Compound & Case & Method & Remark & Result \\
\hline
P-substituted 3C-SiC (F-43m) at a doping level of 3.0×10²¹ atoms/cm³ (6.25% of Si lattice positions) & periodic neutral impurities, r2SCAN lattice of the undoped host, spin-orbit coupling neglected & r2SCAN & not checked against measurements & E$_{F}$ relative to the CB edge (undoped host, rigid bands, equal number of added electrons) 0.960 eV; DOS at the Fermi level in the rigid-band approximation (undoped host, same electron density) 5.6e+21 per eV per cm³ \\
Si$_{3}$Ge (space group P-4m2) with 12.5% of the Ge atoms replaced by As (1.5×10²¹ cm⁻³) & neutral dopants arranged periodically in an ordered alloy, fixed undoped r2SCAN cell, without spin-orbit interaction & TASK on r2SCAN geometries & not checked against measurements; the sampled k-points may miss some valleys & E$_{F}$ relative to the CB edge (undoped host, equal number of excess electrons, jellium countercharge) 0.622 eV \\
SnO$_{2}$:Cl (P42/mnm, 2.08% of the O sublattice, [Cl] = 1.1×10²¹ cm⁻³) & ordered neutral dopants, lattice constants fixed at pristine r2SCAN values, dopant site symmetry mm2, SOC neglected & r2SCAN & not checked against measurements; another form is close in energy, and other methods may prefer it & E$_{F}$ relative to the CB edge (undoped host, rigid bands, equal number of added electrons) 1.293 eV; DOS at the Fermi level in the rigid-band approximation (undoped host, same electron density) 1.8e+21 per eV per cm³ \\
Si$_{3}$Ge (space group P-4m2) with 12.5% of the Ge atoms replaced by Bi (1.5×10²¹ cm⁻³) & neutral dopants arranged periodically in an ordered alloy, fixed undoped r2SCAN cell, without spin-orbit interaction & r2SCAN & not checked against measurements; the Fermi level is uncertain; the sampled k-points may miss some valleys & Fermi level position with respect to the conduction band edge (E$_{F}$ − E$_{c}$) 0.724 eV \\
Te-doped Ge (Fd-3m, 8.1×10²⁰ cm⁻³, 1.85 at.% substitutional Te) & neutral dopants arranged periodically, fixed undoped r2SCAN cell, without spin-orbit interaction, E$_{c}$ evaluated at L & TASK on r2SCAN geometries & not checked against measurements; the sampled k-points may miss some valleys & E$_{F}$ relative to the CB edge (undoped host, equal number of excess electrons, jellium countercharge) 0.586 eV \\
silicon (space group Fd-3m) with a substitutional arsenic concentration of 1.5×10²¹ atoms/cm³ (3.12 at.%) & periodic neutral impurities, r2SCAN lattice of the undoped host, spin-orbit coupling neglected & r2SCAN & not checked against measurements & E$_{F}$ relative to the CB edge (undoped host, equal number of excess electrons, jellium countercharge) 0.350 eV \\
InP (F-43m) at a substitutional S doping level of 7.3×10²⁰ cm⁻³ (P-site dopant fraction x = 3.7%) & ordered neutral dopants, r2SCAN+rVV10 lattice parameters of the pristine host, spin-orbit coupling neglected & TASK on r2SCAN geometries & not checked against measurements; the sampled k-points may miss some valleys & E$_{F}$ relative to the CB edge (undoped host, equal number of excess electrons, jellium countercharge) 0.760 eV \\
ZnO (P63mc) at a doping level of 2.6×10²¹ cm⁻³ (6.25% substitution of Zn by Y) & periodic neutral impurities, r2SCAN lattice of the undoped host, spin-orbit coupling neglected & HSE06 on r2SCAN geometries & not checked against measurements & E$_{F}$ relative to the CB edge (undoped host, equal number of excess electrons, jellium countercharge) 1.854 eV \\
As-doped Si (Fd-3m, 7.7×10²⁰ cm⁻³, 1.56 at.% substitutional As) & periodic neutral impurities, r2SCAN lattice of the undoped host, spin-orbit coupling neglected & r2SCAN & not checked against measurements & Fermi level position with respect to the conduction band edge (E$_{F}$ − E$_{c}$) 0.224 eV \\
Sb-substituted 3C-SiC (F-43m) at a doping level of 1.8×10²¹ atoms/cm³ (3.7% of C lattice positions) & periodic neutral impurities, r2SCAN lattice of the undoped host, spin-orbit coupling neglected & r2SCAN & not checked against measurements & E$_{F}$ relative to the CB edge (undoped host, rigid bands, equal number of added electrons) 0.711 eV; DOS at the Fermi level in the rigid-band approximation (undoped host, same electron density) 4.3e+21 per eV per cm³ \\
Ge-doped InGaZnO$_{4}$ (R3m, 25% of In sites substituted, 3.1×10²¹ cm⁻³) & non-SOC calculation, crystal with distinct Ga and Zn layers, ordered array of charge-neutral dopants, undoped lattice constants from r2SCAN & r2SCAN & not checked against measurements & Fermi level position with respect to the conduction band edge (E$_{F}$ − E$_{c}$) 2.005 eV \\
ZnO (P63mc) at a doping level of 2.6×10²¹ cm⁻³ (6.25% substitution of Zn by Sc) & periodic neutral impurities, r2SCAN lattice of the undoped host, spin-orbit coupling neglected & TASK on r2SCAN geometries & not checked against measurements & E$_{F}$ relative to the CB edge (undoped host, equal number of excess electrons, jellium countercharge) 1.741 eV \\
GaN (space group P6_3mc) doped with 6.1×10²⁰ cm⁻³ of Ge replacing 1.39% of the Ga atoms & periodic neutral impurities, r2SCAN lattice of the undoped host, spin-orbit coupling neglected & TASK on r2SCAN geometries & not checked against measurements & E$_{F}$ relative to the CB edge (undoped host, rigid bands, equal number of added electrons) 0.943 eV; DOS at the Fermi level in the rigid-band approximation (undoped host, same electron density) 1.3e+21 per eV per cm³ \\
SiGe (F-43m) with P on 0.926% of the Si sites (2.2×10²⁰ cm⁻³) & ordered alloy, periodic array of neutral dopants, at the undoped r2SCAN lattice, no spin-orbit coupling & r2SCAN & not checked against measurements & Fermi level position with respect to the conduction band edge (E$_{F}$ − E$_{c}$) 0.101 eV \\
Si-doped InGaZnO$_{4}$ (R3m, 11.1% of In sites substituted, 1.4×10²¹ cm⁻³) & non-SOC calculation, crystal with distinct Ga and Zn layers, ordered array of charge-neutral dopants, undoped lattice constants from r2SCAN & HSE06 on r2SCAN geometries & not checked against measurements & E$_{F}$ relative to the CB edge (undoped host, equal number of excess electrons, jellium countercharge) 1.374 eV \\
ZnO (P63mc) at a doping level of 1.2×10²¹ cm⁻³ (2.78% substitution of Zn by Ga) & periodic neutral impurities, r2SCAN lattice of the undoped host, spin-orbit coupling neglected & TASK on r2SCAN geometries & not checked against measurements & Fermi level position with respect to the conduction band edge (E$_{F}$ − E$_{c}$) 1.143 eV \\
GaN (space group P6_3mc) doped with 9.2×10²⁰ cm⁻³ of Sn replacing 2.08% of the Ga atoms & periodic neutral impurities, r2SCAN lattice of the undoped host, spin-orbit coupling neglected & HSE06 on r2SCAN geometries & not checked against measurements & E$_{F}$ relative to the CB edge (undoped host, rigid bands, equal number of added electrons) 1.159 eV; DOS at the Fermi level in the rigid-band approximation (undoped host, same electron density) 1.6e+21 per eV per cm³ \\
SiGe (F-43m) at a substitutional Sb doping level of 8.7×10²⁰ cm⁻³ (Ge-site dopant fraction x = 3.7%) & neutral dopants arranged periodically in an ordered alloy, fixed undoped r2SCAN cell, without spin-orbit interaction & TASK on r2SCAN geometries & not checked against measurements & Fermi level position with respect to the conduction band edge (E$_{F}$ − E$_{c}$) 0.264 eV \\
germanium (space group Fd-3m) with a substitutional phosphorus concentration of 1.4×10²¹ atoms/cm³ (3.12 at.%) & neutral dopants arranged periodically, fixed undoped r2SCAN cell, without spin-orbit interaction, E$_{c}$ evaluated at L & r2SCAN & not checked against measurements; the sampled k-points may miss some valleys & E$_{F}$ relative to the CB edge (undoped host, equal number of excess electrons, jellium countercharge) 0.523 eV \\
SiGe (F-43m) with Bi on 3.12% of the Ge sites (7.3×10²⁰ cm⁻³) & ordered alloy, periodic array of neutral dopants, at the undoped r2SCAN lattice, no spin-orbit coupling & LAK on r2SCAN geometries & not checked against measurements & E$_{F}$ relative to the CB edge (undoped host, equal number of excess electrons, jellium countercharge) 0.226 eV \\
Cl-substituted beta-Ga$_{2}$O$_{3}$ (C2/m, O-site fraction 1.67%, dopant concentration 9.5×10²⁰ cm⁻³) & periodic array of neutral dopants, site beside 3 Ga (1 of them tetrahedral), at the undoped r2SCAN lattice, no spin-orbit coupling & LAK on r2SCAN geometries & not checked against measurements & E$_{F}$ relative to the CB edge (undoped host, rigid bands, equal number of added electrons) 1.024 eV; DOS at the Fermi level in the rigid-band approximation (undoped host, same electron density) 1.7e+21 per eV per cm³ \\
InAs (F-43m) with Se on 3.7% of the As sites (6.6×10²⁰ cm⁻³) & periodic array of neutral dopants, at the undoped r2SCAN+rVV10 lattice, no spin-orbit coupling & r2SCAN & not checked against measurements; the sampled k-points may miss some valleys & E$_{F}$ relative to the CB edge (undoped host, equal number of excess electrons, jellium countercharge) 1.343 eV \\
Ti-doped InGaZnO$_{4}$ (R3m, 25% of Ga sites substituted, 3.1×10²¹ cm⁻³) & non-SOC calculation, crystal with distinct Ga and Zn layers, ordered array of charge-neutral dopants, undoped lattice constants from r2SCAN & TASK on r2SCAN geometries & not checked against measurements; the band is ill-defined, so it's taken as rigid; dopant states pin the Fermi level, so the carrier count is an estimate & Fermi level position with respect to the conduction band edge (E$_{F}$ − E$_{c}$) 1.167 eV \\
zinc-blende SiC (3C, F-43m) containing 7.6×10²⁰ Sb atoms/cm³ in place of 1.56% of the C atoms & periodic neutral impurities, r2SCAN lattice of the undoped host, spin-orbit coupling neglected & LAK on r2SCAN geometries & not checked against measurements; the Fermi level is uncertain & Fermi level position with respect to the conduction band edge (E$_{F}$ − E$_{c}$) 0.325 eV \\
P-substituted Si$_{3}$Ge (P-4m2 host, Ge-site dopant fraction 12.5%, N_P = 1.5×10²¹ cm⁻³) & neutral dopants arranged periodically in an ordered alloy, fixed undoped r2SCAN cell, without spin-orbit interaction & HSE06 on r2SCAN geometries & not checked against measurements; the sampled k-points may miss some valleys & Fermi level position with respect to the conduction band edge (E$_{F}$ − E$_{c}$) 0.560 eV \\
InAs (space group F-43m) doped with Sn to 1.1×10²¹ cm⁻³ (6.25% substitution of In) & ordered neutral dopants, r2SCAN+rVV10 lattice parameters of the pristine host, spin-orbit coupling neglected & TASK on r2SCAN geometries & not checked against measurements; the sampled k-points may miss some valleys & Fermi level position with respect to the conduction band edge (E$_{F}$ − E$_{c}$) 1.277 eV \\
ZnO (P63mc) at a doping level of 2.6×10²¹ cm⁻³ (6.25% substitution of O by H) & neutral impurities periodically arranged on sites of 3m symmetry, undoped crystal's r2SCAN cell dimensions, no spin-orbit interaction & HSE06 on r2SCAN geometries & not checked against measurements; another form is close in energy, and other methods may prefer it; the Fermi level is uncertain & Fermi level position with respect to the conduction band edge (E$_{F}$ − E$_{c}$) 1.170 eV \\
F-doped InGaZnO$_{4}$ (R3m, 2.78% of O sites substituted, 1.4×10²¹ cm⁻³) & crystal with Ga and Zn in separate layers, periodic array of neutral dopants, site beside 1 Ga and 3 Zn, at the undoped r2SCAN lattice, site symmetry m, no spin-orbit coupling & TASK on r2SCAN geometries & not checked against measurements; another form is close in energy, and other methods may prefer it & Fermi level position with respect to the conduction band edge (E$_{F}$ − E$_{c}$) 1.248 eV \\
In$_{2}$O$_{3}$ in the Ia-3 structure with 3.12% substitution of In by Nb (9.5×10²⁰ cm⁻³) & neutral impurity under periodic boundary conditions, site surrounded by 6 O, site-symmetry group 2, cell held at the undoped r2SCAN lattice, without spin-orbit coupling & LAK on r2SCAN geometries & not checked against measurements; another form is close in energy, and other methods may prefer it & E$_{F}$ relative to the CB edge (undoped host, rigid bands, equal number of added electrons) 1.654 eV; DOS at the Fermi level in the rigid-band approximation (undoped host, same electron density) 2.4e+21 per eV per cm³ \\
SnO2 (P42/mnm) with As on 4.17% of the Sn sites (1.1×10²¹ cm⁻³) & periodic array of neutral dopants, at the undoped r2SCAN lattice, no spin-orbit coupling & r2SCAN & not checked against measurements & E$_{F}$ relative to the CB edge (undoped host, rigid bands, equal number of added electrons) 1.293 eV; DOS at the Fermi level in the rigid-band approximation (undoped host, same electron density) 1.8e+21 per eV per cm³ \\
Si3Ge (P-4m2) with Sb on 12.5% of the Ge sites (1.5×10²¹ cm⁻³) & ordered alloy, periodic array of neutral dopants, at the undoped r2SCAN lattice, no spin-orbit coupling & r2SCAN & not checked against measurements; the sampled k-points may miss some valleys & Fermi level position with respect to the conduction band edge (E$_{F}$ − E$_{c}$) 0.612 eV \\
P-substituted 3C-SiC (F-43m) at a doping level of 3.0×10²¹ atoms/cm³ (6.25% of C lattice positions) & periodic neutral impurities, r2SCAN lattice of the undoped host, spin-orbit coupling neglected & LAK on r2SCAN geometries & not checked against measurements & E$_{F}$ relative to the CB edge (undoped host, rigid bands, equal number of added electrons) 0.940 eV; DOS at the Fermi level in the rigid-band approximation (undoped host, same electron density) 5.6e+21 per eV per cm³ \\